DFT results

Task: estimate the HSE12s result for Ga3InP3As [R3m, no. 160] (with the lattice vectors of InGa3P3Sb).
Answer: computed smallest direct gap 0.790 eV

Task: estimate the DFT-r2SCAN result for Ag3Ni5 [Cmmm, no. 65].
Answer: density of states within about 0.2 eV of the Fermi level 0.950 states/eV per atom, spin polarisation near the Fermi level -69.28 % and largest spin moment on one atom 0.739 μB

Task: estimate the vdW-DF2 result for SnCdZnO3 [P-3m1].
Answer: energy of formation -1.2 eV/atom

Task: estimate the PBEsol+DMFT result for GaCo2Ti [I4/mmm, no. 139].
Answer: largest lasting moment of a d shell in the paramagnet 0.375 μB, largest instantaneous moment of a d shell 1.577 μB and mass enhancement of the quasiparticles 1.709

Task: estimate the DFT-r2SCAN result for La3Cd2 [I4/mmm].
Answer: energy of formation -0.3 eV/atom

Task: estimate the PET-OMAD-S (machine-learned potential) result for Zn2SeTe [R-3m].
Answer: shear modulus (Hill average) 25.99 GPa, Young's modulus (Hill average) 69.17 GPa, elastic constant C11 94.85 GPa, elastic constant C12 58.28 GPa, elastic constant C13 48.95 GPa and elastic constant C33 110.0 GPa

Task: estimate the DFT-PBEsol result for Pd2PtZr [Cmcm, no. 63].
Answer: phonon-limited resistivity at 300 K 17 μΩ cm

Q: What does DFT-r2SCAN give for NbLi3S3Te [R3m, no. 160] ((0001) plane strained biaxially by +2%, remaining dimensions unchanged)?
A: The lowest optical phonon at the zone centre (negative if imaginary) is 60.29 cm⁻¹, the mean electronic relative permittivity is 3.259, the long-wavelength refractive index (mean over directions) is 1.805 and the birefringence (extraordinary less ordinary index) is 0.091.

Q: What does DFT-PBEsol give for CaSrCs2Br6 [Fm-3m, no. 225]?
A: The volume is 38 Å³/atom.

Q: What does RPA@PBEsol give for WCo2Ni [P4/mmm] (remark: doubtful: it includes the strain energy of another functional's geometry)?
A: The energy of formation is 0.1 eV/atom.

Task: estimate the EAM (force field) result for FeTa5 [P4/mmm, no. 123] (under biaxial strain of -2.4% in the (100) plane).
Answer: lowest optical phonon at the zone centre (negative if imaginary) 58.45 cm⁻¹

Task: estimate the DFT-HSE06 result for stannite ZnAg2GeS4.
Answer: volume 22 Å³/atom